Calculations on TlBiOF2 in Pnma with r2SCAN+rVV10 yield a net moment of 0.00 μB/atom.
With r2SCAN, we obtain for W6Ni8Be15 in Fm-3m a computed band gap of 0.00 eV.
With r2SCAN, we obtain for BaCdAu2(CN)6 in C2/m a net moment of 0.00 μB/atom.
Calculations on RbNaPb2Se3 in P-1 with r2SCAN+rVV10 yield a volume of 31.6 Å³/atom.
With r2SCAN+U, we obtain for Ac2NiCoO6 in P4/mmm a volume of 12.0 Å³/atom.
Calculations on Ca2BC2N2(CN) in P1 with r2SCAN+rVV10 yield an energy of formation of -0.38 eV/atom.
With PBEsol against the same mixture, we obtain for YTiB4 in P6/mmm (compare: mixture) an energy in PBEsol above the mixture of its competing phases of 19 meV per atom.
Calculations on Ca4Fe2Ti2O11 in Cc with r2SCAN+U yield an energy of formation of -2.97 eV/atom.
Calculations on BePO3F in P21 with r2SCAN+rVV10 yield a volume of 11.1 Å³/atom.
Calculations on BaMoO3 in C2/c with r2SCAN+U yield a density of 6.62 g/cm³ and an energy above competing phases of 36 meV/atom. Experimentally, BaMoO3 (cubic perovskite, Pm-3m) has a density of 7.08 g/cm³ (theoretical density).
Calculations on Cu2HgSiSe4 in Pmn21 with r2SCAN yield a volume of 22.5 Å³/atom.
With HSE06, we obtain for FeF2 in C2/m a net moment of 0.44 μB/atom. Experimentally, FeF2 (amorphous) has a saturation moment per atom of 1.3 μB (film, approximate; saturated at high field, below 21 K, magnetization).